Within PBE, neutral antisite aluminum on the vanadium sublattice (Al_{V}) in D022 vanadium trialuminide [I4/mmm, No. 139] (36-atom cell, V-rich) is found to have an E_form of 2.66 eV.
A neutral fluorine-site vacancy (V_{F}) in rutile magnesium difluoride [P4_2/mnm, No. 136] (24-atom cell, Mg-rich) was studied in PBEsol (remark: doubtful), where its E_form equals 1.50 eV.